Simulation summary

formula; space group; case; theory; remark; result
near-interface oxygen vacancy at Al2O3/4H-SiC(0001); -; 0.8 Å into the amorphous Al2O3 from interface 1, the Si face, (0001), of 4H-SiC against Al2O3, total charge 0, reaction: the O vacancy + H2 → 2 H on its cations; RPBE; "one path at one site in one model; not checked against measurements"; "activation barrier in the forward direction 1.11 eV; reverse barrier 1.33 eV; reaction energy, ΔE -0.21 eV"
methylated amorphous SiO2 (a model of SiOCH), with 2.8 Si-CH3 and 1.4 OH per nm²; -; reaction O-H* + acetone → O-(acetone·H)*, 1.45 nm² cell; rev-vdW-DF2//r2SCAN+rVV10; "not checked against measurements; one patch of a glass that a learned potential made; the slab may have a lower form"; reaction energy from the separated reactants to the adsorbed products -0.36 eV
Al/Rh-terminated RhAl(110) surface with adsorbed Al(N(CH3)2)3F; -; -; RPBE//rev-vdW-DF2; the same calculation in rev-vdW-DF2 missed its lab check; formation energy w.r.t. Al(s) + CH4(g) + NH3(g) + HF(g) + H2(g) 5.17 eV
ZnEt2/Cu(111) adsorption system with no coadsorbates; -; coverage 0.67 per nm², reacted: split into ZnC2H5 (on Cu) and C2H5 (on Cu), 1 Zn-C bond opened; r2SCAN+rVV10; "this method missed its lab check; other products may be lower"; adsorption energy with surface reaction, referenced to the gas-phase molecule (exothermic negative) -1.57 eV
Mo; Im-3m, #229; freestanding (110) thin film (t = 0.67 nm), 3 ML thick; PBEsol on rescaled r2SCAN geometries; not checked against measurements; "excess energy with respect to bulk at 0 K 0.929 eV atom⁻¹; excess energy normalized by the nominal surface area at 0 K 3.23 J/m²"
the gas-phase dissociative ionization e⁻ + RhOBr2 → RhOBr⁺ + Br + 2 e⁻; -; -; ωB97M-V//ωB97X-D3(BJ); "not checked against measurements; a ground state's spin is unsure"; minimum energy thermochemically required for the reaction at 0 K 11.93 eV
InP; F-43m; As on P's site at the antiphase boundary on (110), after sliding sideways from the ideal structure, charge 0; HSE06 on r2SCAN geometries; "not checked against measurements; the reference site may not be converged"; "E_seg at the site nearest the fault plane, negative for binding 0.023 eV; minimum segregation energy among sites near the fault, negative if attractive 0.019 eV"
extra H2O (molecular or dissociated to form two hydroxyls) in amorphous InGaZnO4; -; averaged over sites bordering voids; HSE06 (relaxed in HSE06); "a learned potential made the glass; not checked against measurements, and a related check on crystals missed"; energy difference ΔE (two hydroxyls minus intact molecule) -0.33 eV
cyclo[CH2CH2CH2CH2CH2CH2CH2CH2] adsorbate on PtSi(011) with Si termination (axes b < a < c); -; -; optB88-vdW//rev-vdW-DF2; the same calculation in rev-vdW-DF2 missed its lab check; "binding energy to the surface (negative if bound) -0.74 eV; formation energy relative to CH4(g) and H2(g) 4.73 eV"
hydroxylated α-Al2O3(0001) surface with 15.3 bridging OH groups per nm²; -; "band of the bend of OH bonded to two Al and Hf (the lower in wavenumber of 2 such; 2 modes per cell) at the reacting site after the step O-HfCl3* + H2O → O-HfCl2(OH)* + HCl (earlier: HfCl4 binds at O-H and loses Cl as HCl), simulation cell of 1.4 nm²"; PBEsol; "not checked against measurements; the product may have lower forms; less sure, as it couples to atoms that were held; rough, from few k-points"; IIR per cell (in-plane, x + y) 890 km/mol
rutile cell of 8 TiO2 formula units with substitution of 1 Al for Ti and 1 F for O; -; lowest-energy arrangement considered, +2% biaxial epitaxial strain, (001) film, space group Cm, No. 8; PBEsol; not checked against measurements; "strain energy with respect to the stress-free structure 22.7 meV per formula unit; ⟨σ∥⟩ (tension positive) 5.6 GPa"
wurtzite ZnO; P63mc; vacancy of Zn, charge 0, spin 1, about Cs symmetry, nucleus: Zn with 4 O at 1.94 to 2.00 Å, 2.0 Å from the atom with the most spin, mean of 2 alike, the higher in isotropic coupling's size of 2 such; PBEsol on HSE06 geometries; -; "⁶⁷Zn quadrupolar coupling constant CQ 11.2 MHz; Voronoi spin population of the atom 0.016 electrons"
Si2N2O; -; primary O recoil, sinoite-type, a > b > c, coordinated by 2 Si, 200-atom cell, T = 0 K, initial velocity ~3° off [0-10], 100° from a bond vector toward a neighbor, one run at a recoil energy of 13.1 eV; HSE06 on r2SCAN geometries; not checked against measurements; stored energy of the relaxed damage 7.40 eV
amorphous HfO2 with 6.7×10¹⁴ OH/cm²; -; "reaction O-H* + HfCl4 → O-HfCl3* + HCl at a full inhibitor layer of butanethiol (bound by BuSH + OH* → C4H9S* + H2O; 3.3 per nm²), less one molecule per cell,, supercell area of 1.19 nm²"; ωB97M-V//r2SCAN+rVV10; "not checked against measurements; one patch of a glass that a learned potential made; the separated products may be too high"; overall energy change of reaction from isolated reactants to isolated products -0.72 eV
gas-phase dissociative ionization e⁻ + LaCl3(NHMe2) → LaCl3 + HNMe2⁺ + 2 e⁻; -; -; B2GP-PLYP-D3(BJ)//ωB97X-D3(BJ); not checked against measurements; minimum energy thermochemically required for the reaction at 0 K 9.73 eV
SiH2Cl2(a) → SiHCl2(a) + H(a) on NiSi(111)-Ni/Si; -; -; harmonic transition-state theory on r2SCAN+rVV10//rev-vdW-DF2; the same calculation in rev-vdW-DF2 missed its lab check on barriers; "log10(kf/s⁻¹) at 200 °C 10.0; log10(kf/s⁻¹) at 300 °C 10.3; log10(kf/s⁻¹) at 400 °C 10.5; log10 kb (s⁻¹ per site, unit coverages) at 300 °C -1.9; log10 γ at 300 °C, γ = reaction probability per gas-surface collision -2.0"
the gas-phase dissociation COCl2⁺ → ClCO⁺ + Cl; -; -; ωB97M-V//ωB97X-D3(BJ); not checked against measurements; D(0 K) 0.20 eV
Ge–Si bond cleavage in GeH2(SiH3)-SiH3 (SiGe cluster model) by OH⁻ and N(CH3)4⁺ in aqueous solution; -; direct mechanism with no adduct intermediate, 3 additional explicit waters, preformed etchant complex at 1 mol/L; LC-ωPBE-D3(BJ)/SMD//B3LYP-D4; this method missed its lab check; "ΔG of the reactant complex vs. separated reactants (25 °C) 23.4 kJ mol⁻¹; ΔG of the intermediate vs. separated reactants (bond broken, new group bound to the center, 25 °C) 114.9 kJ mol⁻¹; Gibbs free energy change from the isolated reactants to the second transition state (hydrogen transfer) at 25 °C 123.2 kJ mol⁻¹; free energy of the product complex with respect to the isolated reactants at 25 °C 22.3 kJ mol⁻¹"
Al/Ni-terminated NiAl(110) with adsorbed CH2NH; -; -; optB88-vdW//rev-vdW-DF2; the same calculation in rev-vdW-DF2 missed its lab check; "binding energy to the surface (negative if bound) -1.22 eV; E_f [CH4(g)/NH3(g)/H2(g) reference] 1.13 eV"
reaction CHCCHCHCHC* → CCHCHCHC* + CH* on Ru/Si-terminated CsCl-type RuSi(110); -; -; harmonic transition-state theory on rev-vdW-DF2; "this method missed its lab check on barriers; the barrier may be too low, as DFT didn't follow the whole path"; "log10(kf/s⁻¹) at 200 °C -2.4; log10(kf/s⁻¹) at 300 °C 0.3; log10(kf/s⁻¹) at 400 °C 2.2; log10 kb (s⁻¹ per site, unit coverages) at 300 °C 4.6"
amorphous In-Ga-Zn-O (In:Ga:Zn = 2:1:1); -; "In atom (bonded to 6 O; 3.91 Å from the defect) at an O vacancy holding one H (charge -1; as H on metal; the missing O was bonded to 2 In and 1 Ga; nearest metals In at 1.9 Å, Ga at 2.1 Å, In at 2.3 Å, Zn at 2.7 Å and Zn at 3.2 Å)"; r²SCAN; "not checked against measurements; a learned potential made the glass; it may ionize in a larger cell; metals trap two of the electrons, and in HSE06 such forms are almost never as stable as charge +1; without the cell's charged background, about 0.2 eV higher per unit of positive charge; with the core hole its sign may differ"; "initial-state In 1s binding energy relative to the average for indium in the defect-free film 0.33 eV; initial-state indium 1s core-electron binding energy minus that of the same atom without the defect 0.08 eV"
clean W(110); -; "reaction HfCp2Cl2 → C10H9Cl2Hf* + H* (by C-H scission; HfCp2Cl2 = dichlorobis(cyclopentadienyl)hafnium) at a full inhibitor layer of acetic acid (bound by AcOH → C2H3O2* + ½ H2; 7.4 per nm²), supercell area of 1.48 nm²"; optB88-vdW//r2SCAN+rVV10; "not checked against measurements; from a constrained structure, not a true saddle; the inhibitors move aside, over an unknown barrier"; "energy of the transition state with respect to the separated reactants 5.81 eV; barrier height measured from the adsorbed state 6.47 eV; ETS(inhibited) − ETS(uninhibited), each at its best site 7.34 eV"
formation of the I⁺ fragment ion from gaseous MoCl3I⁺ by neutral loss of MoCl3; -; -; ωB97M-V//ωB97X-D3(BJ); "not checked against measurements; includes a large, rough spin-orbit shift"; D(0 K) 3.53 eV
amorphous InZnO_x (In/Zn = 1/2); -; "Zn atom (neighbours O at 1.90, 1.91 and 1.92 Å; nearest metal Zn at 2.92 Å), undefected host, quenched structure no. 2"; r2SCAN ΔSCF; "not checked against measurements; a learned potential made the glass"; Zn 2p XPS binding energy shift vs. the mean over Zn atoms in the defect-free film 0.66 eV
bare Ge(100), with buckled dimers (p(2×2)); -; O atom (bonded to H and C) of intact adsorbed acetic acid, coverage 0.78 per nm²; PBEsol ΔSCF on r2SCAN+rVV10 geometries; less sure, as electrons probably drifted into a level that the hole pulls down; O 1s binding energy (referenced to the vacuum level of the adsorbate-free surface, calibrated to one measured line) 538.81 eV
an O vacancy with added S near the interface of amorphous SiO2 on amorphous InGaZnO4 (model 2); -; 1.7 Å into the amorphous SiO2 from interface 1; r²SCAN; "one site in one model; the same calculation in HSE06 missed its lab check"; Et − Ev (+2/0), a-InGaZnO4 0.58 eV
e + WH2F4 → F + WH2F3+ + 2e (dissociative ionization, gas phase); -; -; ωB97M-V//ωB97X-D3(BJ); not checked against measurements; minimum energy thermochemically required for the reaction at 0 K 13.46 eV
Ir(111) with 8.8 F/nm² on the terrace; -; etch step *IrF4 + *F → IrF5(g) (the Ir is an adatom, and takes F from the terrace), cell area 1.02 nm²; r2SCAN+rVV10; "not checked against measurements; its electronic state is in doubt; the initial surface has a lower form; the open-shell product is less sure"; E_rxn to the isolated products 3.97 eV
Ru(0001)-p(2×2)-O (θ = 1/4, hcp sites); -; "N atom (in C6H18HfN3; bonded to 2 C and Hf; one of 2 alike) of the adsorbed product of the step Hf(NMe2)4 → Hf(NMe2)3* + NMe2*, surface coverage 0.99 nm⁻²"; r2SCAN ΔSCF on r2SCAN+rVV10 geometries; "not checked against measurements; the product may have lower forms; the hole is probably overscreened in this small cell"; "N 1s CLS (reference: N bonded to 2 C and Hf in gaseous Hf(NMe2)4, adsorbate-free surface WF added) -0.08 eV; final-state (screening) part of the N 1s shift (relative to N bonded to 2 C and Hf in gaseous Hf(NMe2)4, after adding the adsorbate-free surface's work function) -1.68 eV"
dimer-reconstructed Si(100)-(2×1) surface with each dimer atom capped by one F; -; "etch step (*Si)SiF3 + HF(g) → *SiH + SiF4(g) (HF breaking the last Si-Si back bond; once the site has reacted with 2 F2), cell area 1.18 nm²"; transition-state theory on rev-vdW-DF2//r2SCAN+rVV10; r2SCAN+rVV10 missed its lab check on barriers; "base-10 logarithm of the forward rate per unoccupied site in s⁻¹, from the gas at 1 Torr, 25 °C -18.6; base-10 logarithm of the forward rate per unoccupied site in s⁻¹, from the gas at 1 Torr, 250 °C -9.6; base-10 logarithm of the forward rate per unoccupied site in s⁻¹, from the gas at 1 Torr, 600 °C -4.7; log10 k (k in s⁻¹) at 25 °C, starting from the adsorbed state -11.5"
isolated Cd⁰–Re⁰ atom pair; -; lowest-lying state found, central collision (b = 0), energy in the centre-of-mass frame; scalar-relativistic CCSD(T); "not checked against measurements; lacks spin-orbit coupling, which matters here"; "closest-approach distance at 3 eV 2.163 Å; closest-approach distance at 10 eV 1.843 Å; closest-approach distance at 30 eV 1.545 Å; closest-approach distance at 100 eV 1.232 Å"
non-crystalline TiO2; -; one H2 molecule, guest in the most stable position of one cell, its centre 2.57 Å from the nearest atom of the empty glass, nearest guest–host pair H–O at 2.33 Å; rev-vdW-DF2 on r2SCAN+rVV10 geometries; "not checked against measurements; a learned potential made the glass"; ΔE_sol (free gas → dissolved state, negative if exothermic) 0.03 eV